Task: estimate the PET-MAD-S 1.6 (machine-learned potential) result for Al7N4P3 (space group R3m).
Answer: formation energy -0.91 eV per atom

Q: What does PBE+U give for tetragonal CoScLiF<sub>6</sub> (space group P4<sub>2</sub>nm, #102)?
A: The formation energy is -3.41 eV per atom.

Q: What does PET-OMat-S (machine-learned potential) give for rhombohedral InBN<sub>2</sub> (space group R3m, #160)?
A: The formation energy is 0.13 eV per atom.

Q: What does PBEsol give for trigonal WSiC<sub>2</sub> (space group P3m1, #156)?
A: The formation energy is 0.30 eV per atom.

Q: What does PBE give for monoclinic Ti<sub>2</sub>W<sub>2</sub>STe<sub>7</sub> (space group Cm, #8) (remark: doubtful: it includes the strain energy of another functional's geometry)?
A: The formation energy is -0.34 eV per atom.

Q: What does SevenNet-0 (machine-learned potential) give for tetragonal Bi<sub>4</sub>Mn<sub>2</sub>CaSr (space group P4mm, #99) (remark: not the ground state)?
A: The formation energy is -0.28 eV per atom.

Task: estimate the vdW-DF2 result for monoclinic Zn<sub>3</sub>CuO<sub>4</sub> (space group Cm, #8).
Answer: formation energy -1.45 eV per atom

Task: estimate the r2SCAN result for TaNb3P4 (space group C2) (remark: doubtful: it includes the strain energy of another functional's geometry).
Answer: formation energy -1.05 eV per atom

Task: estimate the PBE+U result for orthorhombic Ni<sub>3</sub>MnGe<sub>2</sub>O<sub>8</sub> (space group Pmc2<sub>1</sub>, #26).
Answer: formation energy -1.77 eV per atom

Q: What does revPBE give for tetragonal TaHfO<sub>4</sub> (space group P-4m2, #115)?
A: The formation energy is -2.75 eV per atom.

Task: estimate the PBE result for Zr3Mo4Mn6B (space group P63/mmc).
Answer: formation energy 0.17 eV per atom

Task: estimate the PBE result for cubic Fe<sub>4</sub>NaAs<sub>12</sub> (space group Im-3, #204).
Answer: formation energy -0.22 eV per atom

Task: estimate the PBE result for α-Si<sub>3</sub>N<sub>4</sub> (space group P31c, #159) (remark: doubtful: it includes the strain energy of another functional's geometry).
Answer: formation energy -1.09 eV per atom
Experiment gives it a formation enthalpy of -850.9 kJ/mol (α).

Task: estimate the PBE+U result for orthorhombic TaV<sub>3</sub>RbO<sub>9</sub> (space group Pmn2<sub>1</sub>, #31).
Answer: formation energy -2.70 eV per atom

Task: estimate the PBE result for orthorhombic ZnMgO<sub>2</sub> (space group Cmmm, #65).
Answer: formation energy -2.00 eV per atom

Task: estimate the PBE result for cubic CdNiTb<sub>4</sub> (space group F-43m, #216).
Answer: formation energy -0.30 eV per atom

Task: estimate the optB88-vdW result for tetragonal LiH<sub>2</sub>N (space group P4<sub>2</sub>/ncm, #138).
Answer: formation energy -0.64 eV per atom
Experimentally, LiH2N (tetragonal, I-4) has a formation enthalpy of -180 kJ/mol.

Task: estimate the rev-vdW-DF2 result for hexagonal MoTiS<sub>4</sub> (space group P-6m2, #187).
Answer: formation energy -1.24 eV per atom

Q: What does PBEsol give for monoclinic NiPt<sub>2</sub>TiSi<sub>4</sub> (space group Pm, #6)?
A: The formation energy is -0.61 eV per atom.

Q: What does revPBE+D3(BJ) give for Hg5Se4Te (space group I-4m2)?
A: The formation energy is -0.10 eV per atom.

Q: What does r2SCAN give for cubic PtMo<sub>6</sub>Si (space group Pm-3, #200) (remark: doubtful: it includes the strain energy of another functional's geometry)?
A: The formation energy is -0.23 eV per atom.

Task: estimate the PBE result for trigonal PbCdSSe (space group P3m1, #156).
Answer: formation energy -0.50 eV per atom

Task: estimate the r2SCAN+rVV10 result for rhombohedral PbSiCTe (space group R3m, #160).
Answer: formation energy 0.58 eV per atom

Task: estimate the PBE+D4 result for In6GaSb2As5 (space group R3m).
Answer: formation energy -0.12 eV per atom